Au₁₂Ge(001) (space group Im-3, #204), 3.8 Å film; PBEsol; theoretical energy band gap 0.0 eV
Co₂CuAl₃(101) (space group P4/mmm, #123), 8.1 Å film; HSE06; theoretical energy band gap 0.0 eV
PdNi₄S₈(001) (space group F-43m, #216), 9.4 Å film; PBEsol+DMFT; theoretical energy band gap 0.0 eV
MgNiIn (space group Pnma), (100) surface, 12.8 Å film; HSE06; theoretical energy band gap 0.0 eV
Tl2PdHgCl6 (space group C2/m); r2SCAN; theoretical energy band gap 1.6 eV
Zr₅FeZn₄ (space group P4/mmm, #123); HSE06; theoretical energy band gap 0.0 eV
NbIr(001) (space group Pmma, #51), 4.8 Å film; HSE06; theoretical energy band gap 0.0 eV; vs measured: bulk NbIr (phase not stated): band gap = 0 eV (a metal, no gap)
CsAgS₃ (space group C2/c, #15); r2SCAN; theoretical energy band gap 1.6 eV